First-principles data

Compound & System & Theory & Remark & Result \\
\hline
CH$_{3}$OH(a) → CH$_{3}$O(a) + H(a) on the Ir(211) surface with a preadsorbed fluorine density of 12.8 atoms/nm² & slab cell with a surface area of 1.09 nm² & harmonic transition-state theory on optB88-vdW//rev-vdW-DF2 & the same calculation in rev-vdW-DF2 missed its lab check on clean surfaces' barriers; the layer rearranges into a higher form than its reference, and a lower one may exist; the barrier may be far too high, as the path may not begin at the reactant's lowest pose & log10(k$_{rev}$/s⁻¹) at 300 °C, per site at unit coverages 7.7 \\
the reaction O2* → 2 O* on Ru(0001) precovered with 2.9 PF3 per nm² & 1.02 nm² cell & harmonic transition-state theory on r2SCAN+rVV10//rev-vdW-DF2 & the same calculation in rev-vdW-DF2 missed its lab check on clean surfaces' barriers; the saddle is mainly another motion than the bond's breaking & log10(k$_{rev}$/s⁻¹) at 300 °C, per site at unit coverages -24.0 \\
reaction TiCpCl3* → TiCpCl2* + Cl* on Si/Ti-terminated Ti5Si3(0001) & - & harmonic transition-state theory on RPBE//rev-vdW-DF2 & the program warned about an electronic state; an adsorbate's ring lies on the surface, and has nearly left its metal; the path may rise further; it probably has a faster way to split; only an estimate, as no saddle converged & log10(k$_{rev}$/s⁻¹) at 300 °C, per site at unit coverages -3.7 \\
acetylacetonate dissociation into CH$_{3}$C(O)CC(CH$_{3}$)O and H on the Co/Si-terminated (110) surface of CoSi$_{2}$ & acac: acetylacetonate & harmonic transition-state theory on rev-vdW-DF2 & this method missed its lab check on barriers; the surface itself rearranges & log10(k$_{rev}$/s⁻¹) at 300 °C, per site at unit coverages 9.5 \\
step SiH$_{3}$CH$_{3}$* → CH$_{3}$* + SiH$_{3}$* on the (100) surface of CoSi, Co/Si-terminated, precovered with 0.6 iPr-dad per nm² & 1.56 nm² cell, iPr-dad: 1,4-diisopropyl-1,4-diazabutadiene & harmonic transition-state theory on optB88-vdW//rev-vdW-DF2 & the same calculation in rev-vdW-DF2 missed its lab check on clean surfaces' barriers; the barrier may be too high, as the path starts above the reactants' lowest state & log10(k$_{rev}$/s⁻¹) at 300 °C, per site at unit coverages 2.4; decadic logarithm of the reactive sticking coefficient at 300 °C in the absence of blocking by the layer -3.4 \\
surface step AlH(CH$_{3}$)$_{2}$(ads) → AlH(CH$_{3}$)(ads) + CH$_{3}$(ads) on Al/Ni-terminated NiAl(110) with a preadsorbed acac coverage of 2.4 nm⁻² & 1.64 nm² cell, acac: acetylacetonate & harmonic transition-state theory on RPBE//rev-vdW-DF2 & - & log10(k$_{rev}$/s⁻¹) at 300 °C, per site at unit coverages 6.3; decadic logarithm of the reactive sticking coefficient at 300 °C in the absence of blocking by the layer -8.1 \\
Si$_{3}$H$_{8}$* → SiH$_{3}$SiH$_{2}$* + SiH$_{3}$* step on Si-terminated NiSi$_{2}$(111) already holding 5.2 CH$_{2}$CHCH$_{2}$* per nm² & slab cell with a surface area of 1.15 nm² & harmonic transition-state theory on rev-vdW-DF2 & this method missed its lab check on clean surfaces' barriers; the surface itself rearranges; the layer rearranges into a higher form than its reference, and a lower one may exist; the layer has a lower arrangement that the search missed; the search may have missed a lower arrangement of the layer; no saddle, and the path may rise further & log10(k$_{rev}$/s⁻¹) at 300 °C, per site at unit coverages -5.4 \\
SiH$_{3}$SiH$_{2}$SiH$_{2}$* dissociation into SiH$_{2}$SiH$_{2}$* + SiH$_{3}$* on the silicon-terminated (210) surface of HfSi (b < c < a setting) & - & harmonic transition-state theory on rev-vdW-DF2 & this method missed its lab check on barriers; no saddle was found on the path & log10(k$_{rev}$/s⁻¹) at 300 °C, per site at unit coverages 7.2 \\
fluorine-assisted activation H$_{2}$* + F* → HF* + H* on Rh(111) precovered with 11.9 F per nm² & slab cell with a surface area of 1.01 nm² & harmonic transition-state theory on optB88-vdW//rev-vdW-DF2 & the same calculation in rev-vdW-DF2 missed its lab check on clean surfaces' barriers; an adsorbed state may be short-lived & log10(k$_{rev}$/s⁻¹) at 300 °C, per site at unit coverages -2.6 \\
decomposition of SiCl$_{2}$F* into SiCl$_{2}$* and F* over the Mo/Si-terminated (110) facet of MoSi$_{2}$ in its tetragonal phase & - & harmonic transition-state theory on rev-vdW-DF2 & this method missed its lab check on barriers; no saddle was found on the path & log10(k$_{rev}$/s⁻¹) at 300 °C, per site at unit coverages 11.6 \\
reaction SiH$_{2}$I$_{2}$* → SiH$_{2}$I* + I* on Si-terminated tetragonal WSi$_{2}$(112) precovered with 4.8 CH$_{3}$ per nm² & slab cell with a surface area of 1.24 nm² & harmonic transition-state theory on optB88-vdW//rev-vdW-DF2 & the same calculation in rev-vdW-DF2 missed its lab check on clean surfaces' barriers; the surface itself rearranges; the barrier may be too high, as the path starts above the reactants' lowest state; the layer rearranges into a higher form than its reference, and a lower one may exist & log10(k$_{rev}$/s⁻¹) at 300 °C, per site at unit coverages 2.0 \\
dissociation of adsorbed Ti(CH$_{3}$)Cl$_{2}$ into adsorbed Ti(CH$_{3}$)Cl and adsorbed Cl on the Si-terminated (021) surface of C49-TiSi$_{2}$ (indexed with a < c < b) & - & harmonic transition-state theory on r2SCAN+rVV10//rev-vdW-DF2 & the same calculation in rev-vdW-DF2 missed its lab check on barriers; the saddle has no imaginary mode on a rigid slab; the barrier may be far too high, as the path may not begin at the reactant's lowest pose; the saddle is mainly another motion than the bond's breaking & log10(k$_{rev}$/s⁻¹) at 300 °C, per site at unit coverages 2.9 \\